DFT results

A15 niobium-tin | PBEsol+DMFT | largest paramagnetic-state d-shell local moment at long times: 0.161 μ_B | max. instantaneous d moment: 1.746 μ_B | quasiparticle mass enhancement factor m*/m$_{b}$: 1.137
hexagonal ordered Mo$_{0.5}$W$_{0.5}$N$_{2}$ in P-6m2, #187, superlattice, 2/2 stacking | PBEsol+DMFT | largest paramagnetic-state d-shell local moment at long times: 0.071 μ_B | max. instantaneous d moment: 1.660 μ_B